First-principles data

compound & space group & system & theory & remark & weakest principal silicon-29 hyperfine coupling [MHz] & ²⁹Si hyperfine parameter A_2 (principal values ordered by magnitude) [MHz] & ²⁹Si HF tensor principal value A_ii (largest in magnitude) [MHz] \\
\hline
Si & - & defect pair of a gold substitutional and the manganese interstitial, charge 0, spin 2, about Cs symmetry, nucleus: Si with 3 Si at 2.33 to 2.38 Å, 1 Au at 2.44 Å and 1 Mn at 2.77 Å, 2.77 Å from the atom with the most spin & HSE06 & sensitive to the k-mesh; the isotropic part lacks core polarization & -8.87 & -10.1 & -14.9 \\
4H-SiC & P6_3mc & defect pair of magnesium replacing silicon and vanadium replacing silicon, 4H polytype, charge -2, spin 1/2, on the quasi-cubic site of Si and the quasi-cubic site of Si, about C1 symmetry, nucleus: Si with 4 C at 1.81 to 1.91 Å, 3.1 Å from the atom with the most spin & HSE06 & the isotropic part lacks core polarization & -22.4 & -22.9 & -26.6 \\
zircon-type ZrSiO4 & - & defect pair of phosphorus replacing silicon and yttrium replacing zirconium, charge +1, spin 1/2, about Cs symmetry, nucleus: Si with 4 O at 1.59 to 1.69 Å, 1.69 Å from the atom with the most spin & HSE06 & the isotropic part lacks core polarization & 25.8 & 27.8 & 29.9 \\
beta-Si3N4 & - & selenium replacing nitrogen, charge -2, spin 1/2, on the N site with 3 Si at a mean 1.74 Å, about C1 symmetry, nucleus: Si with 4 N at 1.70 to 1.75 Å, 5.51 Å from the atom with the most spin & HSE06 & this charge is never the stable one; the isotropic part lacks core polarization & -14.4 & -14.5 & -17.3 \\
zinc-blende SiGe & F-43m & defect pair of gallium replacing silicon and gallium replacing silicon, an ordered alloy, charge -1, spin 1/2, about C2v symmetry, nucleus: Si with 4 Ge at 2.39 to 2.41 Å, 6.1 Å from the atom with the most spin, mean of 4 alike & HSE06 & the cell is far too small for this state; the isotropic part lacks core polarization & 0.43 & 0.51 & -4.31 \\
Si2N2O & Cmc21 & Co on Si's site, charge -2, spin 3/2, about C1 symmetry, nucleus: Si with 1 O at 1.64 Å and 3 N at 1.65 to 1.75 Å, 3.16 Å from the atom with the most spin & HSE06 & the isotropic part lacks core polarization & -0.16 & -0.76 & -1.57 \\